DFT results

According to HSE06, RuNi2Ag [R-3m, rhombohedral] has an electronic DOS in a window of about ±0.2 eV centered on the Fermi energy of 0.573 states/eV per atom and an average band velocity magnitude at E_F of 5.840 10⁵ m/s. At the HSE06 level, ScZr2MgN [P4/mmm, tetragonal] (on the lattice of ScZr2ZnN) shows an electronic DOS in a window of about ±0.2 eV centered on the Fermi energy of 0.331 states/eV per atom. According to WC, Fe5Sn [P-3m1, trigonal] has an electronic DOS in a window of about ±0.2 eV centered on the Fermi energy of 0.779 states/eV per atom, a spin polarisation near the Fermi level of -28.07 % and a largest local magnetic moment (spin contribution) of 2.513 μ_B. At the HSE06 level, vanadium sesquisulfide [R-3c, rhombohedral] (at 2 GPa) shows an electronic DOS in a window of about ±0.2 eV centered on the Fermi energy of 0.203 states/eV per atom. At the PBEsol level, YPb2 [Cmcm, orthorhombic] (+1.5% biaxial strain in the (100) plane, other dimensions held) shows an electronic DOS in a window of about ±0.2 eV centered on the Fermi energy of 0.499 states/eV per atom, an E_strain of 4.880 meV atom⁻¹ and an average in-plane normal stress (+ tensile, − compressive) of 1.824 GPa. According to optB86b-vdW, W3VCN [Imm2, orthorhombic] (-3% biaxial strain in the (010) plane) has an electronic DOS in a window of about ±0.2 eV centered on the Fermi energy of 0.394 states/eV per atom. At the HSEsol level, MgCuPtAl [F-43m, cubic] shows an electronic DOS in a window of about ±0.2 eV centered on the Fermi energy of 0.242 states/eV per atom and an average band velocity magnitude at E_F of 12.76 10⁵ m/s. At the OFR2 level, CrGa2 [P6/mmm, hexagonal] shows an electronic DOS in a window of about ±0.2 eV centered on the Fermi energy of 0.514 states/eV per atom, an average band velocity magnitude at E_F of 4.554 10⁵ m/s, a spin polarisation near the Fermi level of 28.38 % and a largest local magnetic moment (spin contribution) of 3.089 μ_B. According to r2SCAN, SrRuRhSi2 [I-4m2, tetragonal] has an electronic DOS in a window of about ±0.2 eV centered on the Fermi energy of 0.413 states/eV per atom, a free-carrier plasma energy averaged over all directions of 3.972 eV, a free-carrier plasma energy in the ab plane of 3.440 eV, a bare c-axis plasma frequency ω_p,c of 4.866 eV, a direction-averaged ρλ of 16.95 10⁻¹⁶ Ω m² and an in-plane ρλ product of 21.07 10⁻¹⁶ Ω m². According to MS2, Y2SiSe [P4/mmm] has an electronic DOS in a window of about ±0.2 eV centered on the Fermi energy of 0.193 states/eV per atom and an average band velocity magnitude at E_F of 5.447 10⁵ m/s. According to rVV10, Ta2Se [P4/nmm] (-2.4% uniaxial strain along [110], other dimensions held) has an electronic DOS in a window of about ±0.2 eV centered on the Fermi energy of 0.711 states/eV per atom, an E_strain of 9.647 meV atom⁻¹ and a uniaxial normal stress (compression negative) of -6.643 GPa. According to LDA, SrAg2PbS4 [I-42m, tetragonal] has an electronic DOS in a window of about ±0.2 eV centered on the Fermi energy of 0.518 states/eV per atom. According to vdW-DF3-opt2, HfPd2Cu [I4/mmm, tetragonal] has an electronic DOS in a window of about ±0.2 eV centered on the Fermi energy of 0.371 states/eV per atom and an average band velocity magnitude at E_F of 5.440 10⁵ m/s. At the PBEsol level, MoIr5 [Cmmm, orthorhombic] (at 4 GPa) shows an electronic DOS in a window of about ±0.2 eV centered on the Fermi energy of 0.719 states/eV per atom. According to HSE06, Sn2C [I-4m2, tetragonal] has an electronic DOS in a window of about ±0.2 eV centered on the Fermi energy of 0.293 states/eV per atom. According to LAK, Nb2C [P-3m1] (+1.6% biaxial strain in the (10-10) plane) has an electronic DOS in a window of about ±0.2 eV centered on the Fermi energy of 0.288 states/eV per atom, an average band velocity magnitude at E_F of 3.686 10⁵ m/s, an E_strain of 8.036 meV atom⁻¹ and an average in-plane normal stress (+ tensile, − compressive) of 6.038 GPa.